r²SCAN molecular dynamics run on H/Mo(110) at a coverage of 21.5 atoms/nm², recoil ejection of Mo from the surface, outward kick perpendicular to the surface on the Mo atom (10 Mo-Mo plus 4 Mo-H surface bonds, 1.17 Å below the top atom), 0.84 nm² supercell at 0 K, one trajectory after 10.13 eV recoil finished: E⊥(Mo) at t = 112.48 fs = 1.31 eV, E⊥(Mo) at t = 149.63 fs = 0.63 eV, E⊥(Mo) at t = 202.14 fs = 0.33 eV